Computed values

a free-standing (010) film of 4 cation layers cut from polar orthorhombic (Pca21) HfO2 (polar axis c, with 2 H2O taken up on each face per 26 Å² cell) was studied in r²SCAN+rVV10 (remark: not checked against measurements), where its mean nearest-neighbor cation–anion distance in cation layer 1 from the surface (two-face average) equals 2.119 angstrom and its mean nearest-neighbor cation–anion distance in cation layer 2 from the surface (two-face average) equals 2.133 angstrom.